First-principles data

Crystal	Symmetry	Case	Theory	Result
potassium indium oxide KInO₂	R3̄m	gap: HSE06, wavelength: 589, thickness: 500	r²SCAN with independent particles and HSE06's gap, at 589 nm	refractive index at 589 nm (for photon energies below the direct gap) 1.90; double refraction at 589 nm (if that is longer than the direct-gap wavelength) 0.081
zinc tantalum nitride Zn₂TaN₃	Cmc2₁	copper at an interstitial site (Cuᵢ)	the study of a defect (r²SCAN, against HSE06's band edges, with one trapped carrier's self-interaction removed)	defect formation energy at mid-gap under the most favorable growth conditions 2.67 eV; formation energy of interstitial Cu at mid-gap, referenced to elemental Cu 2.28 eV
BaCaSn	Pnma	(112) surface	DFT-r2SCAN	γ_surf 0.65 J/m2
rhodium germanide Rh₃Ge₇	Im3̄m	(211) surface plane	DFT-r2SCAN	workfunction 4.48 eV
Zr6ON2	Pnnm	(011) surface	DFT-r2SCAN	γ_surf 1.93 J/m2
thallium gold telluride TlAuTe₃	C2/c	-	r²SCAN+rVV10	calculated bandgap energy 0.70 eV
LiPt3	Pm-3m	-	DFT-r2SCAN	shear modulus G 92 GPa; modulus of elasticity in tension 241 GPa
Pr₃Ni₂Sn₇ intermetallic	Cmmm	-	DFT-r2SCAN	shear modulus G 42 GPa; modulus of elasticity in tension 107 GPa
calcium niobium oxide Ca₄Nb₂O₉	P2₁/c	(103̄) surface plane	DFT-r2SCAN	γ_surf 0.97 J/m2
tungsten aluminum carbide W₃Al₂C	P4₁32	(310) surface plane	DFT-r2SCAN	workfunction 4.39 eV
LiCu7In8S16	I-4	-	r²SCANh	magnetic moment per atom 0.00 Bohr magnetons per atom
zirconium gallium carbide Zr₃GaC	Cmcm	-	DFT-PBEsol	mean atomic volume 17.3 Å³/atom
ytterbium vanadium oxide YbVO₃	P1̄	-	r²SCAN+U	ρ 8.25 g/cm^3; decomposition energy (negative if stable) -44 meV/atom; N(EF) 0.62 per eV per atom
Sb₂AsSe₂	C2/m	-	r²SCAN+rVV10	magnetic moment per atom 0.00 Bohr magnetons per atom
BaCuTeF	P4/nmm	-	derived from HSE06, and from the study of doping limits (r²SCAN, against HSE06's band edges)	energy difference between the n-type and p-type doping limits 1.29 eV
niobium osmium silicide Nb₃₆OsSi₂₃	Pmm2	-	DFT-r2SCAN	mean atomic volume 15.9 Å³/atom